DFT results

Task: estimate the MACE-MPA-0 (machine-learned potential) result for hexagonal WMoCo$_{3}$Ni$_{3}$ in P-6m2 (superlattice with 1/1 periodicity).
Answer: ΔH$_{f}$ -0.06 eV/atom

Task: estimate the DFT-LDA result for trigonal MoVS$_{2}$TeSe in P3m1 (superlattice with 2/2 periodicity) (remark: doubtful: it includes the strain energy of another functional's geometry).
Answer: ΔH$_{f}$ -0.77 eV/atom

Task: estimate the r2SCAN meta-GGA result for hexagonal Fe$_{4}$Sb$_{2}$TeSe in P-6m2 (superlattice with 2/2 periodicity) (remark: doubtful: it includes the strain energy of another functional's geometry).
Answer: ΔH$_{f}$ 0.17 eV/atom

Task: estimate the MACE-MPA-0 (machine-learned potential) result for W3Mo in P42/mmc.
Answer: ΔH$_{f}$ 0.13 eV/atom